Computed values

r²SCAN gives an In atom (bonded to 6 O at 2.09 to 2.33 Å) in amorphous In-Zn oxide (In:Zn = 5:1) (defect-free, quenched sample 6) (remark: such values missed their lab check, which had only other elements; a learned potential made the glass; the sign means little, as η is near 1) a quadrupole coupling C_Q of ¹¹⁵In of 180 MHz and a field-gradient asymmetry η of 0.95.

r²SCAN predicts that an In atom (bonded to 5 O at 2.10 to 2.24 Å) in amorphous In-Ga-Zn oxide (In:Ga:Zn = 10:1:1) (defect-free, quenched sample 7) (remark: such values missed their lab check, which had only other elements; a learned potential made the glass; the sign means little, as η is near 1) has a quadrupole coupling C_Q of ¹¹⁵In of 187 MHz and a field-gradient asymmetry η of 0.92.

HSE06 on r2SCAN geometries gives an In atom (with a share of the trapped electrons; neighbours O at 2.19, 2.25, 2.25, 2.31 and 2.32 Å; nearest metal In at 2.85 Å; 3.73 Å from the defect) at an O vacancy holding one H (charge -1; as H on metal; the missing O was bonded to 1 In and 2 Ga; nearest metals Ga at 1.9 Å, Ga at 2.0 Å, In at 2.3 Å, In at 3.0 Å and Zn at 3.5 Å) in amorphous phase of In-Ga-Zn-O with 2:1:1 cation stoichiometry (remark: such values missed their lab check, which had only other elements; a learned potential made the glass; it may ionize in a larger cell; metals trap two of the electrons, and in HSE06 such forms are almost never as stable as charge +1) a quadrupole coupling C_Q of ¹¹⁵In of -225 MHz and a field-gradient asymmetry η of 0.33.

HSE06 on r2SCAN geometries predicts that an In atom (with a share of the trapped electrons; neighbours O at 2.19, 2.19, 2.37 and 2.38 Å; nearest metal Ga at 2.64 Å; 4.89 Å from the defect) at an O vacancy holding one H (charge -1; as H on metal; the missing O was bonded to 1 In, 1 Ga and 1 Zn; nearest metals Zn at 1.7 Å, In at 2.0 Å, Ga at 2.6 Å, Ga at 3.4 Å and Ga at 3.6 Å) in amorphous InGaZnO4 quenched at 3 K/ps (remark: such values missed their lab check, which had only other elements; a learned potential made the glass; metals trap two of the electrons, and in HSE06 such forms are almost never as stable as charge +1; the sign means little, as η is near 1) has a quadrupole coupling C_Q of ¹¹⁵In of -440 MHz and a field-gradient asymmetry η of 0.95.

HSE06 on r2SCAN geometries predicts that an In atom (bonded to 5 O at 2.07 to 2.19 Å) in amorphous ternary oxide containing indium and gallium in a mole ratio of 1 to 1 (pristine structure from quench run 7) (remark: such values missed their lab check, which had only other elements; a learned potential made the glass) has a quadrupole coupling C_Q of ¹¹⁵In of 136 MHz.

r²SCAN gives an In atom (bonded to 5 O; to 6 O without the defect; 3.99 Å from the defect) at an O vacancy (charge +2; the missing O was bonded to 2 In and 2 Ga; nearest metals In at 2.1 Å, Ga at 2.2 Å, In at 2.2 Å, Ga at 2.5 Å and Ga at 3.7 Å) in amorphous ternary oxide containing indium and gallium in a mole ratio of 2 to 1 (remark: such values missed their lab check, which had only other elements; a learned potential made the glass) a quadrupole coupling C_Q of ¹¹⁵In of 355 MHz and a field-gradient asymmetry η of 0.69.

LAK on r2SCAN geometries predicts that an In atom (bonded to 6 O; 3.95 Å from the defect) at an O vacancy holding one H (charge +1; as H on metal; the missing O was bonded to 3 In; nearest metals In at 2.1 Å, In at 2.2 Å, In at 2.5 Å, Zn at 3.1 Å and Zn at 3.1 Å) in amorphous ternary oxide containing indium and zinc in a mole ratio of 2 to 1 (remark: such values missed their lab check, which had only other elements; a learned potential made the glass; the sign means little, as η is near 1) has a quadrupole coupling C_Q of ¹¹⁵In of -161 MHz.

r²SCAN gives an In atom (bonded to 5 O at 2.10 to 2.19 Å) in amorphous phase of In-Ga-Zn-O with 2:1:3 cation stoichiometry (pristine structure from quench run 7) (remark: such values missed their lab check, which had only other elements; a learned potential made the glass) a quadrupole coupling C_Q of ¹¹⁵In of 259 MHz and a field-gradient asymmetry η of 0.51.

LAK on r2SCAN geometries gives an In atom (with a share of the trapped electrons; neighbours O at 2.09, 2.10 and 2.11 Å; nearest metal In at 2.74 Å; 2.12 Å from the defect) at an O vacancy (charge 0; the missing O was bonded to 3 In and 1 Zn; nearest metals In at 1.8 Å, In at 2.1 Å, Zn at 2.4 Å, In at 2.4 Å and Ga at 2.9 Å) in amorphous In-Ga-Zn oxide (In:Ga:Zn = 3:1:1) (remark: such values missed their lab check, which had only other elements; a learned potential made the glass) a quadrupole coupling C_Q of ¹¹⁵In of 254 MHz and a field-gradient asymmetry η of 0.25.

LAK on r2SCAN geometries gives an In atom (with a share of the trapped electrons; neighbours O at 2.13, 2.17, 2.23 and 2.39 Å; nearest metal Zn at 3.05 Å; 1.87 Å from the defect) at an O vacancy (charge 0; the missing O was bonded to 3 In; nearest metals In at 1.9 Å, In at 1.9 Å, In at 2.3 Å, Zn at 3.5 Å and Zn at 3.5 Å) in amorphous phase of In-Ga-Zn-O with 3:1:2 cation stoichiometry (remark: such values missed their lab check, which had only other elements; a learned potential made the glass) a quadrupole coupling C_Q of ¹¹⁵In of -149 MHz and a field-gradient asymmetry η of 0.27.

r²SCAN predicts that an In atom (bonded to 6 O; 3.61 Å from the defect) at an O vacancy holding one H (charge +1; as H on metal; the missing O was bonded to 2 In and 2 Zn; nearest metals Zn at 1.9 Å, In at 2.1 Å, Zn at 2.6 Å, In at 3.0 Å and In at 3.6 Å) in amorphous ternary oxide containing indium and zinc in a mole ratio of 1 to 1 (remark: such values missed their lab check, which had only other elements; a learned potential made the glass) has a quadrupole coupling C_Q of ¹¹⁵In of 137 MHz and a field-gradient asymmetry η of 0.72.

r²SCAN predicts that an In atom (bonded to 6 O at 2.06 to 2.32 Å) in amorphous In-Ga-Zn oxide (In:Ga:Zn = 3:2:1) (defect-free, quenched sample 7) (remark: such values missed their lab check, which had only other elements; a learned potential made the glass) has a quadrupole coupling C_Q of ¹¹⁵In of 224 MHz and a field-gradient asymmetry η of 0.58.

HSE06 on r2SCAN geometries gives an In atom (bonded to 6 O at 2.12 to 2.23 Å) (the higher in coupling of 2 such) in amorphous In2O3 (defect-free, quenched sample 6) (remark: such values missed their lab check, which had only other elements; a learned potential made the glass) a quadrupole coupling C_Q of ¹¹⁵In of 102 MHz.

LAK on r2SCAN geometries predicts that an In atom (bonded to 6 O; 3.80 Å from the defect) at an O vacancy with one H 5.5 Å away (charge +1; as H on metal; the missing O was bonded to 1 In and 2 Ga; the metals nearest to the vacant site are Ga at 1.8 Å, Ga at 2.1 Å, In at 2.3 Å, Ga at 2.8 Å and Ga at 3.3 Å) in amorphous phase of In-Ga-Zn-O with 2:3:1 cation stoichiometry (remark: such values missed their lab check, which had only other elements; a learned potential made the glass) has a quadrupole coupling C_Q of ¹¹⁵In of 92 MHz.

HSE06 on r2SCAN geometries gives an In atom (bonded to 4 O and 1 H; to 5 O without the defect; 2.03 Å from the defect) at an O vacancy with one H 2.3 Å away (charge -1; as H on metal; the missing O was bonded to 4 In; the metals nearest to the vacant site are Ga at 1.6 Å, In at 2.2 Å, In at 2.3 Å, In at 2.6 Å and In at 3.7 Å) in amorphous In-Ga oxide (In:Ga = 3:1) (remark: such values missed their lab check, which had only other elements; a learned potential made the glass; it may ionize in a larger cell; metals trap two of the electrons, and in HSE06 such forms are almost never as stable as charge +1) a quadrupole coupling C_Q of ¹¹⁵In of 303 MHz.

r²SCAN predicts that an In atom (bonded to 5 O; 3.60 Å from the defect) at an O vacancy holding one H (charge +1; as H on metal; the missing O was bonded to 3 Ga; nearest metals Ga at 1.7 Å, Ga at 1.9 Å, Ga at 2.2 Å, In at 3.2 Å and Ga at 3.7 Å) in amorphous In-Ga oxide (In:Ga = 1:2) (remark: such values missed their lab check, which had only other elements; a learned potential made the glass; includes a lasting rearrangement of the glass) has a quadrupole coupling C_Q of ¹¹⁵In of 304 MHz and a field-gradient asymmetry η of 0.80.

HSE06 on r2SCAN geometries predicts that an In atom (bonded to 5 O at 2.05 to 2.19 Å) (the higher in coupling of 2 such) in amorphous In-Ga-Zn oxide (In:Ga:Zn = 4:1:1) (defect-free, quenched sample 5) (remark: such values missed their lab check, which had only other elements; a learned potential made the glass) has a quadrupole coupling C_Q of ¹¹⁵In of 261 MHz.

r²SCAN predicts that an In atom (bonded to 5 O; 3.51 Å from the defect) at an O vacancy holding one H (charge +1; as H on metal; the missing O was bonded to 3 In; nearest metals In at 2.1 Å, In at 2.3 Å, In at 2.5 Å, Zn at 3.4 Å and In at 3.5 Å) in amorphous In-Ga-Zn oxide (In:Ga:Zn = 5:1:6) (remark: such values missed their lab check, which had only other elements; a learned potential made the glass) has a quadrupole coupling C_Q of ¹¹⁵In of -143 MHz and a field-gradient asymmetry η of 0.27.

HSE06 on r2SCAN geometries predicts that an In atom (bonded to 5 O; 3.32 Å from the defect) at an O vacancy (charge +2; the missing O was bonded to 2 In, 1 Ga and 1 Zn; nearest metals In at 2.3 Å, In at 2.5 Å, Ga at 2.5 Å, Zn at 2.5 Å and In at 3.3 Å) in amorphous phase of In-Ga-Zn-O with 1:2:1 cation stoichiometry (remark: such values missed their lab check, which had only other elements; a learned potential made the glass) has a quadrupole coupling C_Q of ¹¹⁵In of -127 MHz.

LAK on r2SCAN geometries gives an In atom (bonded to 4 O; to 6 O without the defect; 2.66 Å from the defect) at an O vacancy with two H 4.3 Å away (charge 0; as two H on metals; the missing O was bonded to 4 In; the metals nearest to the vacant site are In at 2.2 Å, In at 2.7 Å, In at 2.7 Å, In at 2.9 Å and Zn at 3.0 Å) in amorphous ternary oxide containing indium and zinc in a mole ratio of 1 to 2 (remark: such values missed their lab check, which had only other elements; a learned potential made the glass; includes a lasting rearrangement of the glass) a quadrupole coupling C_Q of ¹¹⁵In of 223 MHz.

HSE06 on r2SCAN geometries predicts that an In atom (with a share of the trapped electrons; neighbours O at 2.16, 2.16 and 2.17 Å; nearest metal Zn at 2.63 Å; 4.05 Å from the defect) at an O vacancy holding one H (charge -1; as H on metal; the missing O was bonded to 1 In, 1 Ga and 1 Zn; nearest metals Ga at 1.7 Å, In at 2.0 Å, Zn at 2.2 Å, Ga at 3.2 Å and Ga at 3.7 Å) in amorphous phase of In-Ga-Zn-O with 1:4:1 cation stoichiometry (remark: such values missed their lab check, which had only other elements; a learned potential made the glass; metals trap two of the electrons, and in HSE06 such forms are almost never as stable as charge +1) has a quadrupole coupling C_Q of ¹¹⁵In of -315 MHz and a field-gradient asymmetry η of 0.65.

r²SCAN gives an In atom (bonded to 5 O; to 6 O without the defect; 2.26 Å from the defect) at an O vacancy (charge +2; the missing O was bonded to 1 In and 3 Zn; nearest metals Zn at 2.2 Å, In at 2.3 Å, Zn at 2.3 Å, Zn at 2.5 Å and Zn at 3.3 Å) in amorphous ternary oxide containing indium and zinc in a mole ratio of 1 to 5 (remark: such values missed their lab check, which had only other elements; a learned potential made the glass) a quadrupole coupling C_Q of ¹¹⁵In of 298 MHz and a field-gradient asymmetry η of 0.71.

HSE06 on r2SCAN geometries predicts that an In atom (with a share of the trapped electrons; neighbours O at 2.14, 2.15 and 2.35 Å; nearest metal Zn at 2.71 Å; 3.26 Å from the defect) at interstitial H (charge -1; as a hydroxyl; nearest metals Ga at 2.3 Å, Zn at 2.4 Å, In at 2.9 Å, Zn at 3.1 Å and In at 3.3 Å) in amorphous phase of In-Ga-Zn-O with 2:1:2 cation stoichiometry (remark: such values missed their lab check, which had only other elements; a learned potential made the glass; the structure isn't a minimum in HSE06; metals trap two of the electrons, and in HSE06 such forms are almost never as stable as charge +1; includes a lasting rearrangement of the glass) has a quadrupole coupling C_Q of ¹¹⁵In of -452 MHz and a field-gradient asymmetry η of 0.29.